Calculated properties

r2SCAN+D3 predicts that rutile-type CoF2 (remark: D3 may have made this false) has an a-axis lattice constant of 4.650 Å and a lattice parameter c of 3.181 Å. In the lab, it shows a = 4.7, c = 3.18 Å (rutile).
RPBE gives alpha-CaF2 (remark: of the electrons alone, at long wavelengths) a n of 1.49 and a linear birefringence of 0.000. In experiments on CaF2 (Fm-3m), the refractive index is 1.43 (mean index). In experiments on CaF2 (Fm-3m), the size of the birefringence is 0.0025 (evaporated film, from columnar microstructure, optic axis normal to film).